We ran r2SCAN with semicore states on an O atom (bonded to 1 Ga and 2 Zn at 1.83 to 1.98 Å) (the higher in coupling of 2 such) in gallium zinc oxide (amorphous, 1 Ga per 5 Zn) (defect-free quenched configuration #2) (remark: such values missed their lab check; a learned potential made the glass) and found that its ¹⁷O QCC (C_Q) is 4.04 MHz.
When an O atom (bonded to 1 In and 3 Zn at 1.96 to 2.23 Å) in amorphous In-Ga-Zn oxide (In:Ga:Zn = 1:3:6) (defect-free, quenched sample 2) is calculated with r2SCAN meta-GGA (remark: such values missed their lab check; a learned potential made the glass), the ¹⁷O QCC (C_Q) is -2.77 MHz and the ηQ is 0.44.
We ran LAK on r2SCAN geometries on an O atom (of a hydroxyl; neighbours Zn at 2.06 Å (which has 4 O), In at 2.23 Å (5 O), In at 2.42 Å (6 O); H at 0.978 Å; 0.98 Å from the defect) at interstitial H (charge +1; as a hydroxyl; nearest metals Zn at 2.5 Å, In at 2.7 Å, In at 2.8 Å, In at 3.2 Å and In at 3.2 Å) in amorphous 2:1:1 indium-gallium-zinc oxide (remark: such values missed their lab check; a learned potential made the glass) and found that its ¹⁷O QCC (C_Q) is -5.91 MHz and its ηQ is 0.13.
We ran LAK on r2SCAN geometries on an O atom (bonded to 1 In and 3 Ga at 1.90 to 2.36 Å) in amorphous 4:2:3 indium-gallium-zinc oxide (defect-free quenched configuration #3) (remark: such values missed their lab check; a learned potential made the glass) and found that its ¹⁷O QCC (C_Q) is -2.28 MHz.
When an O atom (bonded to 1 In, 1 Ga and 1 Zn; 3.48 Å from the defect) at interstitial H (charge -1; as a hydroxyl; nearest metals Ga at 2.5 Å, Ga at 2.7 Å, In at 2.7 Å, Ga at 3.3 Å and Zn at 3.3 Å) in underdense amorphous InGaZnO4 of density 5.24 g/cm³ is calculated with HSE06 on r2SCAN geometries (remark: such values missed their lab check; a learned potential made the glass; metals trap two of the electrons, and in HSE06 such forms are almost never as stable as charge +1; includes a lasting rearrangement of the glass), the ¹⁷O QCC (C_Q) is 5.56 MHz.
We ran r2SCAN meta-GGA on an O atom (bonded to 3 In and 1 Ga; 3.62 Å from the defect) at interstitial H (charge -1; as H on metal; nearest metals In at 1.9 Å, In at 2.0 Å, In at 3.2 Å, In at 3.4 Å and In at 3.5 Å) in amorphous In-Ga oxide (In:Ga = 3:1) (remark: such values missed their lab check; a learned potential made the glass; usually not the lowest form at this charge) and found that its ¹⁷O QCC (C_Q) is -2.42 MHz and its ηQ is 0.63.
We ran r2SCAN meta-GGA on an O atom (bonded to 1 In, 1 Ga and 2 Zn; 2.23 Å from the defect) at an O vacancy holding two H (charge 0; as two H on metals; the missing O was bonded to 1 Ga and 3 Zn; nearest metals Zn at 1.7 Å, Zn at 1.9 Å, Zn at 1.9 Å, Ga at 2.4 Å and In at 3.5 Å) in amorphous 1:2:1 indium-gallium-zinc oxide (remark: such values missed their lab check; a learned potential made the glass; includes a lasting rearrangement of the glass) and found that its ¹⁷O QCC (C_Q) is 3.84 MHz and its ηQ is 0.37.
We ran r2SCAN with semicore states on an O atom (bonded to 2 In, 1 Ga and 1 Zn at 1.85 to 2.23 Å) in amorphous 3:1:1 indium-gallium-zinc oxide (defect-free quenched configuration #2) (remark: such values missed their lab check; a learned potential made the glass) and found that its ¹⁷O QCC (C_Q) is 2.94 MHz.
We ran HSE06 on r2SCAN geometries on an O atom (bonded to 4 In; 3.78 Å from the defect) at interstitial H (charge -1; as H on metal; nearest metals In at 1.9 Å, In at 1.9 Å, In at 2.8 Å, In at 3.0 Å and In at 3.3 Å) in indium gallium oxide (amorphous, 2 In per 1 Ga) (remark: such values missed their lab check; a learned potential made the glass; usually not the lowest form at this charge; includes a lasting rearrangement of the glass) and found that its ¹⁷O QCC (C_Q) is -2.47 MHz.
We ran HSE06 on r2SCAN geometries on an O atom (bonded to 1 In, 1 Ga and 1 Zn; 3.86 Å from the defect) at an O vacancy holding one H (charge +1; as H on metal; the missing O was bonded to 1 In, 1 Ga and 1 Zn; nearest metals Ga at 1.6 Å, In at 2.1 Å, Zn at 2.4 Å, Zn at 3.2 Å and Zn at 3.3 Å) in amorphous In-Ga-Zn oxide (In:Ga:Zn = 1:1:2) (remark: such values missed their lab check; a learned potential made the glass) and found that its ¹⁷O QCC (C_Q) is 4.43 MHz.
When an O atom (bonded to 2 In and 1 Ga at 1.86 to 2.22 Å) in amorphous 3:1:2 indium-gallium-zinc oxide (defect-free quenched configuration #2) is calculated with r2SCAN meta-GGA (remark: such values missed their lab check; a learned potential made the glass), the ¹⁷O QCC (C_Q) is 4.48 MHz and the ηQ is 0.76.
We ran r2SCAN meta-GGA on an O atom (bonded to 3 In; to 4 In without the defect; 2.36 Å from the defect) at an O vacancy holding two H (charge +2; as one H on metal and a hydroxyl; the missing O was bonded to 2 In and 1 Zn; nearest metals In at 1.9 Å, Zn at 2.3 Å, In at 2.6 Å, Ga at 2.9 Å and Ga at 3.3 Å) in amorphous 3:2:1 indium-gallium-zinc oxide (remark: such values missed their lab check; a learned potential made the glass) and found that its ¹⁷O QCC (C_Q) is 4.42 MHz and its ηQ is 0.10.
We ran LAK on r2SCAN geometries on an O atom (bonded to 2 In and 1 Ga; 2.50 Å from the defect) at an O vacancy holding one H (charge -1; as H on metal; the missing O was bonded to 4 In; nearest metals In at 2.1 Å, In at 2.3 Å, In at 2.3 Å, In at 2.6 Å and Ga at 3.1 Å) in indium gallium oxide (amorphous, 1 In per 1 Ga) (remark: such values missed their lab check; a learned potential made the glass; it may ionize in a larger cell; metals trap two of the electrons, and in HSE06 such forms are almost never as stable as charge +1) and found that its ¹⁷O QCC (C_Q) is 4.25 MHz.
When an O atom (bonded to 1 In, 1 Ga and 1 Zn; 2.84 Å from the defect) at an O vacancy holding one H (charge +1; as H on metal; the missing O was bonded to 2 In, 1 Ga and 1 Zn; nearest metals Ga at 2.0 Å, In at 2.3 Å, In at 2.5 Å, Zn at 2.5 Å and In at 3.4 Å) in amorphous 5:1:3 indium-gallium-zinc oxide is calculated with HSE06 on r2SCAN geometries (remark: such values missed their lab check; a learned potential made the glass), the ¹⁷O QCC (C_Q) is 5.09 MHz.
When an O atom (bonded to 2 In, 1 Ga and 1 Zn; 3.64 Å from the defect) at interstitial H (charge +1; as a hydroxyl; nearest metals Ga at 2.4 Å, Ga at 2.5 Å, Ga at 2.8 Å, Ga at 2.8 Å and In at 3.2 Å) in amorphous 2:3:1 indium-gallium-zinc oxide is calculated with HSE06 on r2SCAN geometries (remark: such values missed their lab check; a learned potential made the glass), the ¹⁷O QCC (C_Q) is 3.43 MHz.
We ran HSE06 on r2SCAN geometries on an O atom (bonded to 3 Ga; 3.62 Å from the defect) at an O vacancy (charge +2; the missing O was bonded to 4 Ga; nearest metals Ga at 1.9 Å, Ga at 2.1 Å, Ga at 2.2 Å, Ga at 2.4 Å and Ga at 3.6 Å) in gallium zinc oxide (amorphous, 5 Ga per 1 Zn) (remark: such values missed their lab check; a learned potential made the glass) and found that its ¹⁷O QCC (C_Q) is 5.93 MHz.